{"formula": "LaLuSbTe", "sg": "No. 160", "xc": "PBEsol", "formation energy per atom [eV per atom]": -1.3}
{"formula": "CuGe2P3", "sg": "No. 44", "xc": "HSE06", "remark": "doubtful: it includes the strain energy of another functional's geometry", "formation energy per atom [eV per atom]": -0.1}
{"formula": "Hf2PtS6", "sg": "No. 164", "xc": "rVV10", "formation energy per atom [eV per atom]": -1.3}
{"formula": "GeV2C2Sn", "sg": "P3m1", "xc": "HSE06", "formation energy per atom [eV per atom]": 0.6}